compound & system & functional & remark & mean linear lattice strain if the cell were freed [%] & linear lattice strain per dopant density [Å³] & calculated change in the band gap from the dopants' lattice strain alone [eV] \\
\hline
BAs (F-43m) at 3.12% Mg occupancy of the B site (1.1×10²¹ Mg atoms per cm³) & regularly spaced neutral dopants, constrained to the pristine r2SCAN cell & DFT-r2SCAN & not checked against measurements & 0.758 & 6.64 & 0.024 \\
heavily doped InSb (F-43m) with 3.12% substitution of In by Sc ([Sc] = 4.5×10²⁰ cm⁻³) & periodic impurities in the neutral charge state, lattice vectors from r2SCAN+rVV10 before doping & DFT-r2SCAN & not checked against measurements & 0.034 & 0.76 & -0.006 \\